Simulation summary

[rev-vdW-DF2] Rh(C2H4)2Cp adsorbed on Rh(100) (remark: an adsorbate's ring lies on the surface, and has nearly left its metal; some starts fell apart, so it may be short-lived): intra-adsorbate Rh–H bond length = 1.90 Å